Calculated properties

1. Mo₆ZnSi in Pm3̄: rev-vdW-DF2 heat of formation -0.15 eV per atom
2. cubic double perovskite Sr₂AlTaO₆: DFT (PBEsol) heat of formation -3.20 eV per atom
3. K₂Li₂TiSe₄ in C222: SCAN+rVV10 heat of formation -1.44 eV per atom
4. CdScAsS in R3m: r²SCAN-L heat of formation -0.95 eV per atom